Simulation summary

With hybrid DFT (HSE06), we obtain for orthorhombic strontium thiogallate in Fddd an electronic permittivity of 4.69, a refractive index of 2.16, a birefringence of 0.206, a reflectance below the gap of 0.135 and an electronic polarisability of 21.8 Å³ per formula unit.
Calculations on RuIr3O8 in Immm with DFT (r2SCAN) yield a formation energy of -1.02 eV/atom.
Calculations on K3Mn2F7 in I4/mmm with r2SCAN+U and HSE06 yield a static dielectric constant of 10.4.
With DFT (r2SCAN), we obtain for monoclinic yttrium carbodiimide in C2/m (300 K) a median speed (heat carriers along the worst direction) of 2.4 km/s and a median lifetime (heat carriers along the worst direction) of 10 ps.
Calculations on hexagonal CuGd₃SiS₇ in P6₃ with r2SCAN and HSE06 (remark: signs depend on the cell's orientation) yield a piezoelectric stress coefficient (e14) of -0.07 C/m², a piezoelectric stress coefficient (e15) of -0.26 C/m², a piezoelectric stress coefficient (e31) of -0.44 C/m² and a piezoelectric stress coefficient (e33) of 1.22 C/m².
Calculations on electrons in the conduction band of chalcopyrite BeSiAs₂ in I4̄2d with HSE06+SOC yield a Seebeck coefficient at 300 K (doping 1e+18 per cm³) of -492 μV/K, a Seebeck coefficient at 300 K (doping 1e+19 per cm³) of -297 μV/K, a Seebeck coefficient at 300 K (doping 1e+20 per cm³) of -123 μV/K and a Seebeck coefficient at 300 K (doping 1e+21 per cm³) of -38 μV/K.
With r2SCAN+rVV10, we obtain for chalcopyrite copper indium telluride (300 K) a lattice thermal conductivity (a) of 8.1 W/(m K), a lattice thermal conductivity (b) of 8.1 W/(m K) and a lattice thermal conductivity (c) of 7.7 W/(m K). In experiments on it, the thermal conductivity is 4.9 W/(m K) (chalcopyrite, 300 K).
With DFT (r2SCAN), we obtain for Ca2LaTaN4 in Pmn21 (at 600 K) a lattice thermal conductivity within one 100 nm grain (a) of 3.5 W/(m K), a lattice thermal conductivity within one 100 nm grain (b) of 2.1 W/(m K) and a lattice thermal conductivity within one 100 nm grain (c) of 4.0 W/(m K).
Calculations on electrons in the conduction band of trigonal Bi₂Ca₄O₉ in P3̄c1 with r2SCAN+SOC yield a highest power factor over relaxation time (300 K) of 2.9 ×10¹⁰ W/(m K² s), a highest power factor over relaxation time (600 K) of 7.4 ×10¹⁰ W/(m K² s) and a highest power factor over relaxation time (900 K) of 11 ×10¹⁰ W/(m K² s).
Calculations on rhombohedral ScSiSe₃ in R3̄ with r2SCAN+rVV10 yield a highest mode slope of 2.5 cm-1/GPa, a highest mode Gruneisen parameter of 0.11, a least Gruneisen parameter of modes from 50 cm-1 of 0.1 and a bulk modulus of 27 GPa.
With DFT (r2SCAN), we obtain for monoclinic V₂Ta₂C₃ in C2/m a highest mode slope of 3.9 cm-1/GPa, a highest mode Gruneisen parameter of 1.33, a least Gruneisen parameter of modes from 50 cm-1 of 0.55 and a bulk modulus of 249 GPa.
Calculations on electrons in the conduction band of monoclinic dicopper tin trisulfide in Cc with HSE06+SOC yield a highest power factor over relaxation time (with a coefficient of at least 100 microvolt per K, 600 K) of 3.6 ×10¹⁰ W/(m K² s) and a highest power factor over relaxation time (with a coefficient of at least 100 microvolt per K, 900 K) of 9.9 ×10¹⁰ W/(m K² s).